When C2 Hf1 V2 (space group R$\bar{3}$m) is calculated with a learned potential, on a structure that the potential relaxed and DFT didn't, the volume by a learned potential, on a structure that it relaxed and DFT didn't is 11.67 Å³ per atom, the formation energy by a learned potential, on a structure that it relaxed and DFT didn't is -0.606 eV per atom and the energy above rivals by a learned potential, on a structure that it relaxed and DFT didn't is 136 meV per atom. We ran a learned potential, on a structure that the potential relaxed and DFT didn't on Ca5 Ge10 Tb4 (space group Cmmm) and found that its volume by a learned potential, on a structure that it relaxed and DFT didn't is 23.27 Å³ per atom, its formation energy by a learned potential, on a structure that it relaxed and DFT didn't is -0.722 eV per atom and its energy above rivals by a learned potential, on a structure that it relaxed and DFT didn't is 35 meV per atom. We ran a learned potential, on a structure that the potential relaxed and DFT didn't on sodium tetrasilicate (Na$_{2}$Si$_{4}$O$_{9}$) (space group C2/m) and found that its volume by a learned potential, on a structure that it relaxed and DFT didn't is 13.38 Å³ per atom, its formation energy by a learned potential, on a structure that it relaxed and DFT didn't is -2.945 eV per atom and its energy above rivals by a learned potential, on a structure that it relaxed and DFT didn't is 50 meV per atom. We ran a learned potential, on a structure that the potential relaxed and DFT didn't on Na1 Pt8 (space group P$\bar{3}$m1) and found that its volume by a learned potential, on a structure that it relaxed and DFT didn't is 14.96 Å³ per atom, its formation energy by a learned potential, on a structure that it relaxed and DFT didn't is -0.027 eV per atom and its energy above rivals by a learned potential, on a structure that it relaxed and DFT didn't is 56 meV per atom. When B2 O6 Sn1 Ti1 (space group R$\bar{3}$) is calculated with a learned potential, on a structure that the potential relaxed and DFT didn't, the volume by a learned potential, on a structure that it relaxed and DFT didn't is 10.97 Å³ per atom, the formation energy by a learned potential, on a structure that it relaxed and DFT didn't is -2.562 eV per atom and the energy above rivals by a learned potential, on a structure that it relaxed and DFT didn't is 76 meV per atom. We ran a learned potential, on a structure that the potential relaxed and DFT didn't on F24 K3 Sb3 Sr1 Tc1 (space group P1) and found that its volume by a learned potential, on a structure that it relaxed and DFT didn't is 15.12 Å³ per atom, its formation energy by a learned potential, on a structure that it relaxed and DFT didn't is -2.786 eV per atom and its energy above rivals by a learned potential, on a structure that it relaxed and DFT didn't is 21 meV per atom. When B30 Ni31 (space group P1) is calculated with a learned potential, on a structure that the potential relaxed and DFT didn't, the volume by a learned potential, on a structure that it relaxed and DFT didn't is 8.09 Å³ per atom, the formation energy by a learned potential, on a structure that it relaxed and DFT didn't is -0.159 eV per atom and the energy above rivals by a learned potential, on a structure that it relaxed and DFT didn't is 85 meV per atom. We ran a learned potential, on a structure that the potential relaxed and DFT didn't on Bi3 K1 Sn2 Ti9 (space group P$\bar{3}$m1) and found that its volume by a learned potential, on a structure that it relaxed and DFT didn't is 21.58 Å³ per atom, its formation energy by a learned potential, on a structure that it relaxed and DFT didn't is -0.335 eV per atom and its energy above rivals by a learned potential, on a structure that it relaxed and DFT didn't is -4 meV per atom.